Computed values

elementary step SiH3Cl* → SiH3* + Cl* on tetragonal MoSi2(112) (Si termination) with C6H6 pre-adsorbed at 1.8 per nm², lateral cell area: 1.65 nm²
functional: RPBE//rev-vdW-DF2
remark: the reactant is unbound in this method, so this means little
activation barrier from the adsorbed reactant: 0.79 eV

bare monoclinic HfO2(-111), reaction N2H4 → NHNH2* + H* (dissociative adsorption), lateral cell size 1.31 nm²
functional: r2SCAN+rVV10
change in the cell's outward dipole (with the products adsorbed, from the surface before the step): 0.44 e Å

the gas-phase dissociative ionization e⁻ + SbH2(NEt2) → SbH(NEt2)⁺ + H + 2 e⁻
functional: r2SCAN-D4//ωB97X-D3(BJ)
remark: not checked against measurements
thermochemical threshold energy at 0 K: 9.08 eV

hydroxylated α-Al2O3(1-102) with 4.1 terminal and 4.1 bridging OH per nm², ordered monolayer of the silanetriol C6H8O3Si (O-H* + R-Si(OH)3 → O-Si(OH)2R* + H2O, R = phenyl), coverage 4.11 molecules nm⁻², 2 per surface cell
functional: rev-vdW-DF2
remark: this kind of calculation missed its lab check; the silanes aren't cross-linked; protons moved, so the layer isn't quite the equation's product
monolayer thickness (from the uncoated surface's top atom to the molecules', not counting H): 5.0 Å

V_O + 2H defect close to the orthorhombic Hf0.5Zr0.5O2(100)/amorphous SiO2 interface, 0.6 Å deep in a-SiO2, measured from interface 1
functional: HSE06
remark: one site in one model; this method missed its lab check
transition level above valence band of orthorhombic Hf0.5Zr0.5O2 (+2/0): 3.95 eV

wurtzite AlN (P63mc), S on N's site next to Zr on Al's site, charge +1, spin 1/2, about Cs symmetry, nucleus: N with 4 Al at 1.96 to 1.98 Å and 1 Zr at 2.42 Å, 2.42 Å from the atom with the most spin
functional: HSE06
principal ¹⁴N hyperfine value (smallest in size): 1.25 MHz
principal ¹⁴N hyperfine value (middle in size): -2.23 MHz
principal ¹⁴N hyperfine value (largest in size): -2.28 MHz
core-polarization part of the isotropic ¹⁴N hyperfine coupling: -0.54 MHz

amorphous In-Ga mixed oxide with a molar In-to-Ga ratio of 1:2, Ga atom (bonded to 4 O; 3.64 Å from the defect) at an O vacancy holding one H (charge -1; as H on metal; the missing O was bonded to 2 In and 1 Ga; nearest metals Ga at 1.6 Å, In at 2.4 Å, In at 2.5 Å, Ga at 3.2 Å and Ga at 3.4 Å)
functional: r2SCAN
remark: such values missed their lab check; a learned potential made the glass; metals trap two of the electrons, and in HSE06 such forms are almost never as stable as charge +1; includes a lasting rearrangement of the glass; the sign means little, as η is near 1
quadrupole coupling C_Q of ⁷¹Ga: 13.2 MHz
field-gradient asymmetry η: 0.92

amorphous In-Ga-Zn-O (In:Ga:Zn = 1:2:1), Ga atom (with a share of the trapped electrons; neighbours O at 1.85, 1.87 and 1.87 Å; nearest metal Zn at 2.48 Å; 1.28 Å from the defect) at an O vacancy (charge 0; the missing O was bonded to 2 Ga and 2 Zn; nearest metals Ga at 1.3 Å, Zn at 1.8 Å, Zn at 2.0 Å, Ga at 2.4 Å and Ga at 3.2 Å)
functional: HSE06 ΔSCF on r2SCAN geometries
remark: not checked against measurements; a learned potential made the glass; includes a lasting rearrangement of the glass
core-level Ga 2p binding-energy shift (relative to its element's mean in the defect-free film): -0.28 eV

amorphous In-Ga-Zn-O (In:Ga:Zn = 2:1:1), O atom (bonded to 2 In, 1 Ga and 1 Zn; 3.73 Å from the defect) at an O vacancy (charge +2; the missing O was bonded to 1 In, 2 Ga and 1 Zn; nearest metals In at 1.9 Å, Ga at 2.2 Å, Zn at 2.2 Å, Ga at 2.3 Å and Zn at 2.9 Å)
functional: r2SCAN
remark: such values missed their lab check; a learned potential made the glass
quadrupole coupling C_Q of ¹⁷O: 2.07 MHz
field-gradient asymmetry η: 0.54

gaseous Sc(SMe)3⁻, doublet, anion of: tris(methanethiolato)scandium
functional: ωB97X-D3(BJ)
Hirshfeld charge on the Sc atom: 0.15 e
Hirshfeld charge on each methanethiolato ligand: -0.38 e
Hirshfeld spin population on the Sc atom: 0.92
Hirshfeld spin population on each methanethiolato ligand: 0.02

interstitial O near the SiO2/Si0.5Ge0.5(001) interface, with the Si0.5Ge0.5 strained to Si, 0.8 Å inside the Si0.5Ge0.5 from interface no. 2, bonded to 2 Si for the 0 charge state, to 2 Si for the -2 charge state
functional: r2SCAN
remark: one site in one model; shallow levels aren't counted; the defect moves or rebonds away from this site
stable charge across the gap of Si0.5Ge0.5: 0.00 e

4H-SiC (P63mc), C on Si's site next to Cl on C's site, 4H polytype, charge 0, spin 1/2, on the hexagonal site of C and the quasi-cubic site of Si, about Cs symmetry, nucleus: C with 4 Si at 1.88 to 1.89 Å, 4.4 Å from the atom with the most spin
functional: HSE06
isotropic ¹³C hyperfine coupling a: 24.9 MHz
axial ¹³C hyperfine coupling b (A∥ = a + 2b): 1.40 MHz
net spin on the atom (in its Voronoi cell): 0.016 electrons
net s spin on the atom (in its PAW sphere): 0.004 electrons
net p spin on the atom (in its PAW sphere): 0.008 electrons

(111) face of bare silver, ordered monolayer of the alkyne C12H5F17 (R-C≡CH → RCC* + ½ H2, R = 1H,1H,2H,2H-perfluorodecyl), coverage 2.32 molecules nm⁻², 1 per surface cell
functional: BEEF-vdW on rev-vdW-DF2 geometries
remark: not checked against measurements
reaction energy per molecule (from the uncoated surface and the gas, negative if favourable): -0.47 eV
work function of the uncoated surface: 4.63 eV

wet etching of the Si-N bond in SiF2-NH of the ring cluster SiF2NH(SiH2NH) (silicon nitride model) by HF and H3O⁺, explicit solvation by 3 extra waters, 1 molar etchant in preassociated form, associative channel
functional: r2SCAN-D4/SMD//B3LYP-D4
remark: this method missed its lab check; the change with temperature is unreliable; rough, as its top isn't a saddle; ωB97M-V's Si-N barriers are far below those from measured etch rates
log10 of the Eyring rate per bond in s⁻¹ (80 °C, 1 mol/L of preassociated etchant): 7.1

gaseous AlMe2(dmae), name: (2-dimethylaminoethoxo)dimethylaluminium
functional: G0W0@ωB97X-D3(BJ)//ωB97X-D3(BJ)
remark: not checked against measurements
binding energy of occupied level 20 (counted from the highest, with levels of like energy grouped): 24.2 eV
binding energy of occupied level 21 (counted from the highest, with levels of like energy grouped): 29.4 eV
binding energy of occupied level 22 (counted from the highest, with levels of like energy grouped): 30.2 eV

indium arsenide (F-43m, No. 216), (111)[11-2] shear loading, all other σij = 0
functional: RPBE
true shear stress (at 42% shear strain): 3.31 GPa

amorphous In-Ga-Zn-O (In:Ga:Zn = 3:1:1), O atom (bonded to 2 In, 1 Ga and 1 Zn; 3.47 Å from the defect) at an O vacancy (charge +2; the missing O was bonded to 3 In and 1 Zn; nearest metals In at 2.2 Å, In at 2.4 Å, Zn at 2.7 Å, In at 2.7 Å and Zn at 2.9 Å)
functional: r2SCAN
remark: such values missed their lab check; a learned potential made the glass; the sign means little, as η is near 1
quadrupole coupling C_Q of ¹⁷O: -2.01 MHz
field-gradient asymmetry η: 1

single Cl atom inserted into amorphous W2N, in one cell, at the highest saddle of the easiest endless path, with nearby atoms W 2.38, W 2.39, W 2.46, N 2.54, N 2.58, N 2.63, W 2.84, W 2.89, W 2.97 Å away, without zero-point energy
functional: r2SCAN
remark: not checked against measurements; a cell of the glass isn't fully settled; the settled glass's own saddles weren't calculated, which makes the barrier unsure; an unconverged hop may be higher; for H in metallic glasses such barriers are mostly above the measured ones; a learned potential made the glass
activation energy of permeation (per atom, from Cl2 gas): 3.90 eV

cyclo[CCCH2CH2CCHCH2CH2]* → cyclo[CCCH2CH2CCCH2CH2]* + H* on Ir(100)
functional: r2SCAN+rVV10//rev-vdW-DF2
remark: the same calculation in rev-vdW-DF2 missed its lab check
activation barrier from the adsorbed reactant: 0.20 eV

S on Si's site with added H near the interface of SiO2 on Si0.75Ge0.25(001) strained to Si, 3.9 Å from interface 1 on the Si0.75Ge0.25 side
functional: HSE06
remark: one site in one model; not checked against measurements
passivation reaction energy (negative if exothermic) exchanging atoms with H2 molecules (Fermi level at mid-gap of Si0.75Ge0.25): -0.51 eV

the reaction Mo(CH2CHCH2)Cp(CO)2* → Mo(CH2CHCH2)Cp(CO)* + CO* on Mo(321) precovered with 10.8 O per nm², 1.67 nm² cell
functional: harmonic transition-state theory on optB88-vdW//rev-vdW-DF2
remark: the same calculation in rev-vdW-DF2 missed its lab check on clean surfaces' barriers; an adsorbed state may be short-lived; it may split as it lands; the barrier may be far too high, as the path may not begin at the reactant's lowest pose; the saddle has no imaginary mode on a rigid slab; may be too fast, as any rise to the separated fragments isn't counted
log10 of the forward rate constant in s⁻¹ (200 °C): -6.5
log10 of the forward rate constant in s⁻¹ (300 °C): -3.7
log10 of the forward rate constant in s⁻¹ (400 °C): -1.7

silicon, interstitial vanadium next to substitutional gold, charge -1, spin 3/2, about C3v symmetry, nucleus: Si with 4 Si at 2.34 to 2.36 Å, 5.97 Å from the atom with the most spin, mean of 3 alike
functional: DD-PBE0 on HSE06 geometries
remark: sensitive to the k-mesh
net spin on the atom (in its Voronoi cell): 0.013 electrons

α-cristobalite SiO2(101) slab with 4.9 single Si–OH groups per square nanometer of surface, reaction O-SiCl3* + OH → O-SiCl2(OH)* + Cl (ligand's substitution by a radical; following O-H* + SiCl4 → O-SiCl3* + HCl; the grafted Si is bonded to one O of the surface), lateral cell size 1.63 nm²
functional: rev-vdW-DF2//r2SCAN+rVV10
remark: not checked against measurements; a barrierless path may exist; a lower path may exist
activation barrier (from the adsorbed state): -0.05 eV
transition-state energy (relative to the separated reactants): -0.25 eV
reverse barrier (from the adsorbed products): 1.18 eV
overall barrier (largest rise from any state to a later one, desorption included): 0.47 eV

ruthenium dioxide (P4_2/mnm, No. 136), diffusion of interstitial fluorine, in the direction of most rapid transport, [001]
functional: r2SCAN + harmonic transition-state theory
remark: not checked against measurements; run without spin, though r2SCAN would give the crystal moments; one saddle of the network is mostly a move of host atoms, with an assumed prefactor; an unconverged hop may be higher; a lower path may have been missed; most of the impurity would be trapped at vacancies, so a measured diffusivity would be lower
log10 of the diffusivity in m²/s (100 °C): -9.2
log10 of the diffusivity in m²/s (400 °C): -8.4
log10 of the diffusivity in m²/s (800 °C): -8.1
activation energy of diffusion (Arrhenius slope at 400 °C): 0.13 eV
log10 of the diffusion prefactor D0 in m²/s (400 °C): -7.4

amorphous Ga-Zn mixed oxide with a molar Ga-to-Zn ratio of 5:1, O atom (bonded to 3 Ga; 1.75 Å from the defect) at an O vacancy with one H 3.9 Å away (charge +1; as H on metal; the missing O was bonded to 3 Ga; the metals nearest to the vacant site are Ga at 1.8 Å, Ga at 2.1 Å, Ga at 2.4 Å, Ga at 2.9 Å and Ga at 3.2 Å)
functional: HSE06 on r2SCAN geometries
remark: such values missed their lab check; a learned potential made the glass
quadrupole coupling C_Q of ¹⁷O: 5.44 MHz

Hf0.25Zr0.75O2:La (Pca2₁, 6.25% cation-site substitution, 1.56% of O sites vacant for charge balance), stress-free, one Zr23Hf7La2O63 SQS, most favourable unconstrained ferroelectric reversal path identified in a cell of 32 f.u.
functional: r2SCAN
remark: not checked against measurements
switching barrier: 32.7 meV per formula unit

8-formula-unit perovskite SrZrO3 cell containing 1 Bi and 1 Li in place of Sr atoms, configuration: lowest-energy found, stress: none, space group: Pm
functional: HSE06 on r2SCAN+rVV10 geometries
remark: not checked against measurements
theoretical band gap: 5.11 eV

antipolar Pbca-HfO2 with 12.5% of the host cations replaced by lanthanum and 3.12% of the oxygen sites left vacant to compensate, Hf28La4O62 SQS supercell, one configuration, matched to the polar phase's (001) plane at -2% biaxial strain, own lowest-energy orientation
functional: PBEsol
remark: not checked against measurements; the polar phase is strongly distorted
energy relative to the polar Pca21 film: -29.7 meV per formula unit

Al1 Os1 (Pm-3m, No. 221), interstitial iodine (I_i), I kicks out one Al and occupies its site, HI and H2 partial pressures of 1 bar each, neglecting compound formation
functional: PBEsol on rescaled r2SCAN geometries
remark: not checked against measurements; the lowest interstitial has a host atom off its site, which may take a high barrier to reach; the small cell strains the interstitial, raising its energy
log10 of the solubility in I atoms per host atom (100 °C): -137.2
log10 of the solubility in I atoms per host atom (400 °C): -78.2
log10 of the solubility in I atoms per host atom (800 °C): -50.8

amorphous In-Ga mixed oxide with a molar In-to-Ga ratio of 2:1, O atom (bonded to 3 In; 3.82 Å from the defect) at interstitial H (charge -1; as H on metal; nearest metals In at 1.7 Å, In at 2.7 Å, In at 2.9 Å, In at 3.3 Å and In at 3.4 Å)
functional: HSE06 on r2SCAN geometries
remark: such values missed their lab check; a learned potential made the glass; usually not the lowest form at this charge; includes a lasting rearrangement of the glass
quadrupole coupling C_Q of ¹⁷O: 5.36 MHz

gallium nitride, phosphorus–arsenic complex (P_N–As_N), charge +1, spin 1/2, about C1 symmetry, nucleus: Ga with 2 N at 1.87 Å, 1 P at 2.23 Å and 1 As at 2.30 Å, 2.3 Å from the atom with the most spin
functional: DD-PBE0 on HSE06 geometries
remark: the isotropic part lacks core polarization
isotropic ⁶⁹Ga hyperfine coupling a: -53.6 MHz
axial ⁶⁹Ga hyperfine coupling b (A∥ = a + 2b): 27.1 MHz

Sn:ZrO2 in the antipolar Pbca phase, 6.25 cation% Sn, Zr30Sn2O64 SQS supercell, one configuration, matched to the polar phase's (001) plane at 0% biaxial strain, own lowest-energy orientation
functional: r2SCAN+rVV10
remark: not checked against measurements
shortest edge of the pseudocubic cell: 5.030 Å
middle edge of the pseudocubic cell: 5.057 Å
longest edge of the pseudocubic cell: 5.275 Å